DFT results

We ran rev-vdW-DF2 on the CH3O adsorbate on ruthenium (0001) with ethylbenzene preadsorbed at an areal density of 1.3 nm⁻² (1.59 nm² cell, PhEt: ethylbenzene) and found that its shortest bond from adsorbate O to surface Ru is 2.18 Å, its C-H bond length within the adsorbate is 1.10 Å and its C-O bond length within the adsorbate is 1.42 Å.